| formula | space group | case | functional | remark | result | expt. |
|---|---|---|---|---|---|---|
| Fe5 Pt2 | #12 | in the unit cell of Fe<sub>5</sub>Co<sub>2</sub> | r²SCAN | - | density of states within about 0.2 eV of the Fermi energy 0.574 states/eV per atom; spin polarisation near the Fermi level -50.93 %; maximum spin magnetic moment on a single atom 2.840 μB | - |
| Fe2 Ir4 Ni3 | #12 | - | GGA-PBEsol | not the ground state | density of states within about 0.2 eV of the Fermi energy 1.229 states/eV per atom; spin polarisation near the Fermi level 6.21 %; maximum spin magnetic moment on a single atom 2.185 μB | - |
| strontium | #229 | - | PBEsol+D3(BJ) | - | density of states within about 0.2 eV of the Fermi energy 1.041 states/eV per atom; Fermi velocity averaged over the Fermi surface 3.153 10⁵ m/s; Voigt–Reuss–Hill shear modulus 8.28 GPa; E<sub>Hill</sub> 20.71 GPa; C<sub>11</sub> 17.20 GPa; C<sub>12</sub> 12.13 GPa | Sr (Fm-3m): Young's modulus = 15.69 GPa (polycrystal, 298 K); Sr (α (A1), Fm-3m): shear modulus = 6.03 GPa (298 K) |
| C1 Ge6 Si1 | #156 | - | rSCAN | - | density of states within about 0.2 eV of the Fermi energy 0.059 states/eV per atom | - |
| In1 Li1 Ni1 Zr1 | #129 | - | mTASK | - | density of states within about 0.2 eV of the Fermi energy 0.384 states/eV per atom | - |
| Bi2 Ga1 In1 | #12 | under biaxial strain of +1.6% in the (001) plane | SOGGA | - | density of states within about 0.2 eV of the Fermi energy 0.414 states/eV per atom | - |
| tantalum nitride | #189 | - | HSE12s | doubtful: the average over energy may be far from the value at the Fermi level itself, and can even change the other way | density of states within about 0.2 eV of the Fermi energy 0.070 states/eV per atom | - |
| Al1 Co1 U1 | #189 | under biaxial strain of +2.25% in the (0001) plane | rMS-RPBEl | - | density of states within about 0.2 eV of the Fermi energy 1.387 states/eV per atom; spin polarisation near the Fermi level 53.65 %; maximum spin magnetic moment on a single atom 1.362 μB | - |
| Au2 Ce1 P2 | #139 | - | GGA-PBEsol | doubtful | density of states within about 0.2 eV of the Fermi energy 1.220 states/eV per atom | - |
| Al4 Ba2 Ga3 Ge1 | #115 | under biaxial strain of +1.5% in the (001) plane | vdW-DF-cx | - | density of states within about 0.2 eV of the Fermi energy 0.247 states/eV per atom | - |
| Pt1 Ti1 | #129 | - | AM05 | - | density of states within about 0.2 eV of the Fermi energy 1.099 states/eV per atom; Fermi velocity averaged over the Fermi surface 3.212 10⁵ m/s | - |
| H1 Ho1 S1 | #187 | - | DFT-LDA | - | density of states within about 0.2 eV of the Fermi energy 4.317 states/eV per atom; Fermi velocity averaged over the Fermi surface 0.259 10⁵ m/s; spin polarisation near the Fermi level -99.04 %; maximum spin magnetic moment on a single atom 3.829 μB | - |
| C1 Co1 Mn2 Zn1 | #123 | - | GGA-PBEsol | - | density of states within about 0.2 eV of the Fermi energy 0.872 states/eV per atom; spin polarisation near the Fermi level -46.41 %; Voigt–Reuss–Hill shear modulus 48.60 GPa; E<sub>Hill</sub> 135.0 GPa; C<sub>11</sub> 334.6 GPa; C<sub>12</sub> 150.4 GPa | - |
| TiCu4Cd | F-43m | on the lattice of ZrCu4Cd | GGA-PBEsol | - | density of states within about 0.2 eV of the Fermi energy 0.389 states/eV per atom; Voigt–Reuss–Hill shear modulus 57.71 GPa; E<sub>Hill</sub> 148.1 GPa; C<sub>11</sub> 177.4 GPa; C<sub>12</sub> 81.72 GPa; C<sub>44</sub> 65.39 GPa | - |
| cubic BaFeO<sub>3</sub> | - | +2.4% uniaxial deformation along [001] | TM | - | density of states within about 0.2 eV of the Fermi energy 0.232 states/eV per atom; spin polarisation near the Fermi level -16.26 %; maximum spin magnetic moment on a single atom 2.964 μB; strain energy per atom 3.939 meV/atom; uniaxial stress (+ tensile, − compressive) 4.306 GPa | - |
| Ba1 Cd1 Ga2 Pt1 | #119 | in the unit cell of BaPtZnGa<sub>2</sub> | GGA-PBEsol | - | density of states within about 0.2 eV of the Fermi energy 0.688 states/eV per atom | - |